At the PBEsol level, MgZnF₄ (P4̄2₁m, No. 113) shows a formation enthalpy of -3.03 eV atom⁻¹.

At the PBE level, tin on the indium site (Sn_In) (site 1 of 2) in In₂GaAs₃ (P3m1, No. 156) (on 1 of 8 sublattice sites) shows a lattice constant a of 4.293 angstrom, a unit-cell parameter c of 10.50 angstrom, a doped-site bond distance d_avg, averaged over the 4 nearest neighbours of 2.679 angstrom and a volume change per atom of 1.129 %.

According to AM05, Ti₂N₂S (Cmc2₁, No. 36) has a V/N of 17.7 Å3/atom.

According to PBE+D3(BJ), selenium on the bromine site (Se_Br) in CdI2-type magnesium dibromide ((0001)-oriented, in-plane biaxial strain of -0.5%, 1 of 18 sites doped) has a total spin moment ms of the cell of 0.999 Bohr magnetons and a maximum site-projected spin moment of 0.452 Bohr magnetons.

At the PET-OMat-S (machine-learned potential) level, selenium on the bromine site (Se_Br) in VPBr (P6₃mc, No. 186) (on 1 of 8 sublattice sites) (remark: doubtful: it includes the strain energy of another functional's geometry) shows an energy of substitution of 0.19 eV.

At the PBE+D3(BJ) level, In₃GaSe₂S₂ (R3m, No. 160) shows a lattice constant a of 3.883 angstrom and a unit-cell parameter c of 48.52 angstrom.

According to Stillinger-Weber (force field), Zn2TeSe (Pmc21) has a Debye temperature from elastic constants of 272.4 K.

According to PBEsol, a (110) film of Fe (about 14 Å thick, with Cu for the outermost Fe) has a magnetic moment per atom of 1.60 Bohr magnetons per atom.